First-principles data

According to HSE06 with spin–orbit coupling, CuCd₂GaSe₄ [I-42m] has an intrinsic carrier concentration at 900 K of 9.5e+15 per cm³.
At the HSE06 with spin–orbit coupling level, Cd3ZnO4 [P-43m] shows an intrinsic carrier concentration at 900 K of 4.4e+16 per cm³.
At the r2SCAN with spin–orbit coupling level, Sr₂Mg₂P₃ [C2/m] (remark: The undoped crystal's own electrons and holes change the coefficient by 10 μV/K or more up to 10¹⁹ per cm³ at 900 K, and the second set's often at heavier doping and lower temperature too. Those values hang on the gap, and on giving electrons and holes the same relaxation time. r2SCAN usually makes a gap too narrow. HSE06 gives these bands a gap of 1.10 eV) shows an intrinsic carrier concentration at 600 K of 5.9e+16 per cm³ and an intrinsic carrier concentration at 900 K of 1.3e+18 per cm³.
According to HSE06 with spin–orbit coupling, zirconium disulphide [R-3m] has an intrinsic carrier concentration at 900 K of 1.1e+16 per cm³.
According to HSE06 with spin–orbit coupling, Pd₃S [Cmcm] has an intrinsic carrier concentration at 300 K of 1.1e+21 per cm³, an intrinsic carrier concentration at 600 K of 1.2e+21 per cm³ and an intrinsic carrier concentration at 900 K of 1.4e+21 per cm³.
According to r2SCAN with spin–orbit coupling, CaAlSiH [P3m1] (remark: The undoped crystal's own electrons and holes change the coefficient by 10 μV/K or more up to 10¹⁸ per cm³ at 600 K and up to 10¹⁹ at 900 K, and the second set's often at heavier doping and lower temperature too. Those values, of which some even have their sign reversed, hang on the gap, and on giving electrons and holes the same relaxation time. r2SCAN usually makes a gap too narrow. HSE06 gives these bands a gap of 0.89 eV) has an intrinsic carrier concentration at 600 K of 1.1e+17 per cm³ and an intrinsic carrier concentration at 900 K of 1.6e+18 per cm³.
At the HSE06 with spin–orbit coupling level, Ca₃BiAs [Pmmn] shows an intrinsic carrier concentration at 600 K of 1.1e+16 per cm³ and an intrinsic carrier concentration at 900 K of 4.9e+17 per cm³.
At the HSE06 with spin–orbit coupling level, Ge₅Te₄S [Imm2] shows an intrinsic carrier concentration at 300 K of 8.1e+14 per cm³, an intrinsic carrier concentration at 600 K of 3.2e+17 per cm³ and an intrinsic carrier concentration at 900 K of 3.6e+18 per cm³.
According to HSE06 with spin–orbit coupling, Ba₂Zn₂Sb₂O [P6₃/mmc] has an intrinsic carrier concentration at 600 K of 6.5e+15 per cm³ and an intrinsic carrier concentration at 900 K of 2.1e+17 per cm³.
According to HSE06 with spin–orbit coupling, SrSe₂ [I4/mcm] has an intrinsic carrier concentration at 900 K of 1.2e+16 per cm³.
According to HSE06 with spin–orbit coupling, diarsenic triselenide [P-1] has an intrinsic carrier concentration at 900 K of 1.2e+15 per cm³.
According to r2SCAN with spin–orbit coupling, dzharkenite (iron diselenide) (remark: The undoped crystal's own electrons and holes change the coefficient by 10 μV/K or more up to 10¹⁸ per cm³ at 300 K, up to 10²⁰ at 600 K and up to 10²¹ at 900 K, and the second set's often at heavier doping and lower temperature too. Those values, of which some even have their sign reversed, hang on the gap, and on giving electrons and holes the same relaxation time. r2SCAN usually makes a gap too narrow. HSE06 gives these bands a gap of 1.55 eV; The holes are so heavy that they may hop rather than move in bands, which the calculation assumes) has an intrinsic carrier concentration at 300 K of 1.6e+16 per cm³, an intrinsic carrier concentration at 600 K of 3.8e+18 per cm³ and an intrinsic carrier concentration at 900 K of 2.8e+19 per cm³.
At the HSE06 with spin–orbit coupling level, HgCd₂Te₂Se [Cmc2₁] shows an intrinsic carrier concentration at 600 K of 4.5e+15 per cm³ and an intrinsic carrier concentration at 900 K of 1.2e+17 per cm³.
According to r2SCAN with spin–orbit coupling, Na₂C₆O₄Br₂·4H₂O [P-1] has an intrinsic carrier concentration at 900 K of 7.9e+16 per cm³.
According to r2SCAN with spin–orbit coupling, tetragonal cadmium diphosphide has an intrinsic carrier concentration at 900 K of 9.7e+15 per cm³.
At the r2SCAN with spin–orbit coupling level, Ca4GeP4 [P42/nmc] (remark: The undoped crystal's own electrons and holes change the coefficient by 10 μV/K or more up to 10¹⁹ per cm³ at 600 K and up to 10²⁰ at 900 K, and the second set's often at heavier doping and lower temperature too. Those values, of which some even have their sign reversed, hang on the gap, and on giving electrons and holes the same relaxation time. r2SCAN usually makes a gap too narrow. HSE06 gives these bands a gap of 0.79 eV) shows an intrinsic carrier concentration at 300 K of 8.3e+15 per cm³, an intrinsic carrier concentration at 600 K of 1.3e+18 per cm³ and an intrinsic carrier concentration at 900 K of 9.8e+18 per cm³.
According to r2SCAN with spin–orbit coupling, AuInS [P2₁/c] (remark: The undoped crystal's own electrons and holes change the coefficient by 10 μV/K or more up to 10¹⁸ per cm³ at 900 K, and the second set's often at heavier doping and lower temperature too. Those values hang on the gap, and on giving electrons and holes the same relaxation time. r2SCAN usually makes a gap too narrow. HSE06 gives these bands a gap of 1.37 eV) has an intrinsic carrier concentration at 600 K of 1.8e+15 per cm³ and an intrinsic carrier concentration at 900 K of 1.6e+17 per cm³.
At the HSE06 with spin–orbit coupling level, SrGaAs [Pnma] shows an intrinsic carrier concentration at 300 K of 2.1e+19 per cm³, an intrinsic carrier concentration at 600 K of 4.7e+19 per cm³ and an intrinsic carrier concentration at 900 K of 9.1e+19 per cm³.
According to HSE06 with spin–orbit coupling, ScIr₃B₄ [P6₃/m] has an intrinsic carrier concentration at 300 K of 3.3e+20 per cm³, an intrinsic carrier concentration at 600 K of 3.9e+20 per cm³ and an intrinsic carrier concentration at 900 K of 5e+20 per cm³.
According to HSE06 with spin–orbit coupling, ZrCuSiP [P4/nmm] has an intrinsic carrier concentration at 300 K of 6.1e+20 per cm³, an intrinsic carrier concentration at 600 K of 6.5e+20 per cm³ and an intrinsic carrier concentration at 900 K of 7.2e+20 per cm³.
At the r2SCAN with spin–orbit coupling level, Sc₄OsCl₄ [C2/c] (remark: The undoped crystal's own electrons and holes change the coefficient by 10 μV/K or more up to 10¹⁸ per cm³ at 600 K and up to 10²⁰ at 900 K, and the second set's often at heavier doping and lower temperature too. Those values hang on the gap, and on giving electrons and holes the same relaxation time. r2SCAN usually makes a gap too narrow. HSE06 gives these bands a gap of 1.30 eV) shows an intrinsic carrier concentration at 600 K of 8.1e+17 per cm³ and an intrinsic carrier concentration at 900 K of 1.5e+19 per cm³.
At the r2SCAN with spin–orbit coupling level, La₃BiTe₃ [R-3] (remark: The undoped crystal's own electrons and holes change the coefficient by 10 μV/K or more up to 10¹⁹ per cm³ at 600 K and up to 10²⁰ at 900 K, and the second set's often at heavier doping and lower temperature too. Those values, of which some even have their sign reversed, hang on the gap, and on giving electrons and holes the same relaxation time. r2SCAN usually makes a gap too narrow. HSE06 gives these bands a gap of 0.49 eV) shows an intrinsic carrier concentration at 300 K of 1.6e+16 per cm³, an intrinsic carrier concentration at 600 K of 2.1e+18 per cm³ and an intrinsic carrier concentration at 900 K of 1.7e+19 per cm³.
According to HSE06 with spin–orbit coupling, zinc tetraphosphide [P4₁2₁2] has an intrinsic carrier concentration at 900 K of 3.7e+16 per cm³.
According to r2SCAN with spin–orbit coupling, AgP3Se6 [C2] (remark: The undoped crystal's own electrons and holes change the coefficient by 10 μV/K or more up to 10¹⁸ per cm³ at 900 K, and the second set's often at heavier doping and lower temperature too. Those values hang on the gap, and on giving electrons and holes the same relaxation time. r2SCAN usually makes a gap too narrow. HSE06 gives these bands a gap of 1.38 eV) has an intrinsic carrier concentration at 600 K of 3.6e+15 per cm³ and an intrinsic carrier concentration at 900 K of 2.3e+17 per cm³.